crystal & space group & case & method & remark & electron effective mass m* [m₀] \\
\hline
Rb2SI4 & #139 & - & DFT (LDA) & - & 0.54 \\
Sn3Si3N8 & #5 & - & TASK & - & 0.31 \\
calcium zirconium oxide (Ca4Zr3O10) & #139 & 2 GPa & DFT (r2SCAN) & - & 0.55 \\
PbHfS3 & R3c & -1.6% biaxial strain in the (0001) plane & DFT (r2SCAN) & - & 0.41 \\
barium aluminum selenide (BaAl4Se7) & #15 & - & DFT-PBEsol & - & 0.25 \\
magnesium lead tin selenide (Mg2Pb2SnSe5) & #139 & - & DFT (r2SCAN) & - & 0.13 \\
strontium lead telluride (SrPb2Te3) & #164 & - & SCAN & - & 0.19 \\
triclinic tetrathiafulvalene (C6H4S4) & - & 3 GPa & r²SCAN+D3(BJ) & doubtful & 2.14 \\
C8H18N2O4 & #12 & 4 GPa & HSE06+D3(BJ) & - & 1.79 \\
Ruddlesden–Popper Ba3Zr2O7 & - & - & DFT (r2SCAN) & - & 0.55 \\
C6H14O5 & #5 & 3 GPa & HLE16 & - & 1.84 \\
barium hafnium selenide (BaHfSe3) & #140 & - & MS-PBEl & - & 0.31 \\
rocksaline MgWN2 & - & +2% isotropic strain within the (0001) plane & mBJ & - & 0.46 \\
AlBNP & #12 & 10 GPa & DFT (LDA) & - & 0.40 \\
magnesium zinc tungsten sulfide (MgZn3W4S16) & #5 & - & DFT (r2SCAN) & - & 0.63 \\
Sr2SiH8 & #12 & - & DFT (r2SCAN) & - & 0.60 \\